First-principles data

| Crystal | Case | Functional | Remark | Zn 1s XPS binding energy shift (initial-state approximation) referenced to the mean of all Zn sites in the defect-free film [eV] | Zn 1s binding energy shift in the initial-state approximation, relative to the same atom without the defect [eV] |
|---|---|---|---|---|---|
| amorphous InGaZnO4 of low density (5.24 g/cm³) | Zn atom (bonded to 4 O; 3.54 Å from the defect) at an O vacancy (charge +2; the missing O was bonded to 2 In and 1 Zn; nearest metals In at 2.0 Å, In at 2.1 Å, Zn at 2.3 Å, Ga at 3.1 Å and Zn at 3.2 Å) | r2SCAN | not checked against measurements; a learned potential made the glass; includes a lasting rearrangement of the glass; without the cell's charged background, about 0.2 eV higher per unit of positive charge; with the core hole its sign may differ | -0.07 | 0.32 |